DFT results

Compound	Space group	Case	Method	Remark	Result
TaGa2Al	I4/mmm	(100) surface, 11.4-Å-thick slab	PBEsol	-	computed band gap 0.00 eV
WC-type HfS	-	(11-20) surface, 10.1-Å-thick slab	LDA	doubtful: it includes the strain energy of another functional's geometry	surface energy 2.21 J/m2